Simulation summary

With PBE0-D3(BJ)/SMD//B3LYP-D4, we obtain for the aqueous cleavage of the Si-Cl bond of Si(OSiH3)3-Cl (a cluster model of SiO2 with leftover Cl) by water (helped by HF) (3 further explicit waters, etchant at 1 mol/L, an alternative to the lowest path found, direct path with no adduct) (remark: this method missed its lab check) an overall free-energy barrier ΔG‡ (25 °C, largest climb from the reactants or any earlier minimum) of 65.7 kJ/mol.
With HSE06 on r2SCAN geometries, we obtain for an O atom (bonded to 1 Ga and 3 Zn; 3.70 Å from the defect) at an O vacancy (charge 0; the missing O was bonded to 1 Ga and 2 Zn; nearest metals Zn at 1.5 Å, Ga at 1.7 Å, Zn at 1.9 Å, Zn at 3.2 Å and Zn at 3.5 Å) in a-InGaZnO₄ (cooling rate 3 K/ps) (remark: such values missed their lab check; a learned potential made the glass) an electric quadrupole coupling constant C_Q of the O-17 nucleus of 2.25 MHz.
With rev-vdW-DF2//r2SCAN+rVV10, we obtain for the reaction Si-H* + RuO4 → Si-(RuO4·H)* on Si(100)-(2×1), with one H on each dimer atom (1.18 nm² cell) (remark: not checked against measurements) a reaction energy with the products still adsorbed and the surface annealed, referenced to the separated reactants of -2.74 eV.
With ωB97M-V//ωB97X-D3(BJ), we obtain for gaseous PH2(CF3) (name: (trifluoromethyl)phosphine) (remark: the ion is at best metastable) a P(3p) character of the attached electron's orbital at the anion's equilibrium geometry of 57 %, a C(2s) character of the attached electron's orbital at the anion's equilibrium geometry of 16 %, a C(2p) character of the attached electron's orbital at the anion's equilibrium geometry of 10 %, a F(2p) character of the attached electron's orbital at the anion's equilibrium geometry of 6 %, an added-electron orbital character not attributable to occupied free-atom shells (geometry-optimized anion) of 10 % and an rms radius of the anion orbital holding the extra electron after geometry relaxation of 2.1 Å.
Calculations on the etch step (*O)SiF3 + H2O(g) → *OH + SiF3(OH)(g) (H2O breaking the last Si-O back bond; once the site has reacted with 1 HF) on amorphous SiO₂ (4.1 OH/nm²) (at a site where one Si atom starts bonded to F at 1.56, F at 1.57, F at 1.57, O at 1.59 Å, 1.45 nm² cell) with r2SCAN+rVV10 (remark: one patch of a glass that a learned potential made; one site of one small amorphous model; the surface is metastable, as it has a lower form) yield a q_Bader(Si, reacting atom) at the TS of 3.38 e and a q_Bader(H, reacting atom) at the TS of 0.66 e.
Calculations on an O atom (bonded to 4 In; 3.07 Å from the defect) at interstitial H (charge -1; as H on metal; nearest metals Zn at 1.5 Å, Ga at 2.1 Å, In at 2.6 Å, In at 3.2 Å and Ga at 3.5 Å) in In-Ga-Zn oxide (amorphous, 2:1:1 metal atomic ratio) with r2SCAN (remark: not checked against measurements; a learned potential made the glass; usually not the lowest form at this charge; without the cell's charged background, about 0.2 eV higher per unit of positive charge; with the core hole its sign may differ) yield an initial-state oxygen 1s core-electron binding energy minus its mean value in the film without defects of 0.36 eV and an O 1s BE shift (initial state only, same atom, defective minus pristine) of 0.02 eV.
Calculations on the gas-phase dissociative electron attachment e⁻ + Ni(EtCp)F → Ni(EtCp)⁻ + F with PBE0-D3(BJ)//ωB97X-D3(BJ) (remark: not checked against measurements; a ground state's spin is unsure) yield a thermochemical threshold at 0 K of 4.50 eV.
With ωB97M-V/SMD//B3LYP-D4, we obtain for the second intermediate in the aqueous cleavage of the Hf-N bond of Hf(NH2)3-NHHf(NH2)3 (a cluster model of a nitrogen-rich nitride of Hf) by H2O2 (keeping its O-O bond) (3 further explicit waters, etchant at 1 mol/L, a path on which the metal first binds the new group; at this point: with the bond whole and a new group other than water on the metal) a Wiberg bond order (WBO) of the hafnium–nitrogen bond to the leaving group of 0.42, a central Hf atomic charge (IAO) of 1.56 e and an IAO charge on the leaving N of -0.96 e.
With HSE06-D3(BJ)//r2SCAN+rVV10, we obtain for tetrakis(dimethylamido)hafnium adsorbed on a full inhibitor layer of ethanol (bound by EtOH + OH* → C2H5O* + H2O; 3.4 per nm²) on a-MoO₃ with 4.1 OH/nm² (Mo native oxide model) (1.46 nm² cell) (remark: not checked against measurements; includes a rearrangement of the surface; one patch of a glass that a learned potential made) a non-dissociative adsorption energy (negative if bound) of -1.71 eV.
With optB88-vdW//rev-vdW-DF2, we obtain for the NO* adlayer on Mo–Si-terminated tetragonal MoSi₂(110) (1.25 nm² cell) (remark: not checked against measurements; at best metastable in rev-vdW-DF2) an E_ads per adsorbate at 0.8 nm⁻² (average, negative = bound) of -3.19 eV and an E_ads per adsorbate at 6.4 nm⁻² (average, negative = bound) of -2.59 eV.
Calculations on a surface Ta atom (bonded to 5 N, and to Si of the adsorbate; 0.6 Å below the adsorbate-free surface's top heavy atom) beside reacted SiHCl3 (split into Cl2HSi (on Ta) and Cl (on Ta)) on clean c-TaN(100) with a distorted structure (coverage 0.65 per nm²) with RPBE ΔSCF on r2SCAN+rVV10 geometries (remark: its lab check passed, but had no case like this; the thin slab distorts; the surface is metastable, as it has a lower form; the slab is probably too thin, so it may be 0.4 eV off; its calibration, in a metal, may not carry over; other products may be lower) yield a Ta 4f7/2 core-level binding energy relative to E_F (calibrated against one experimental peak) of 23.49 eV.
Calculations on ferroelectric orthorhombic (Pca2_1) ZrO₂(001) sandwiched between short-circuited Si-terminated NiSi₂(001) electrodes (8 cation planes thick, fluorite-type NiSi2 strained to fit the film, abrupt single-domain model, polarization counted from cubic fluorite) with PBEsol on r2SCAN+rVV10 geometries (remark: the same calculation in HSE06 missed its lab check; the electrode is strained by up to 5.8%; an electrode reconstructed) yield an electron Schottky barrier height with polarization pointing away from the interface of 0.97 eV, an n-type Schottky barrier with polarisation pointing towards the interface of 0.90 eV, a hole Schottky barrier height with polarization pointing away from the interface of 2.84 eV and a Schottky barrier for holes Φ_Bp (P toward the contact) of 2.91 eV.
With r2SCAN, we obtain for an O atom (bonded to 1 Ga and 2 Zn; 3.98 Å from the defect) at interstitial H (charge -1; as a hydroxyl; nearest metals Zn at 2.5 Å, Zn at 2.5 Å, In at 2.6 Å, In at 2.9 Å and In at 3.0 Å) in In-Ga-Zn oxide (amorphous, 4:2:3 metal atomic ratio) (remark: such values missed their lab check; a learned potential made the glass; it may ionize in a larger cell; metals trap two of the electrons, and in HSE06 such forms are almost never as stable as charge +1) an electric quadrupole coupling constant C_Q of the O-17 nucleus of 4.89 MHz and an electric field gradient asymmetry parameter of 0.73.
Calculations on a surface Ru atom (bonded to 6 Al and 4 Ru, and to 3 C and Ru of the adsorbate; 0.4 Å above the adsorbate-free surface's top heavy atom) beside reacted (benzene)(1,3-cyclohexadiene)ruthenium (split into C12H13Ru (on Al and Ru) and H (on Ru)) on bare RuAl(110) (coverage 1.00 per nm²) with r2SCAN ΔSCF on r2SCAN+rVV10 geometries (remark: its lab check passed, but had no case like this; its calibration, in a metal, may not carry over; other products may be lower) yield a Ru 3d5/2 core-level binding energy relative to E_F (calibrated against one experimental peak) of 279.34 eV.
With DLPNO-CCSD(T)/CBS//B3LYP-D4 plus ωB97M-V/SMD solvation, we obtain for the reaction H₂O + Ge(OH)₃(SiH₃) → Ge(OH)₄ + SiH₄ in aqueous solution (undissociated molecules at 1 mol/L in pure water, no explicit solvent) (remark: checked against only a few measurements) a Δ_rG(25 °C) of -27.9 kJ/mol.
Calculations on SiClCH₃* → CH₃* + SiCl* on Mo(110) with RPBE//rev-vdW-DF2 (remark: not checked against measurements) yield a reaction energy relative to isolated adsorbed species, without coadsorbate interactions of -0.72 eV.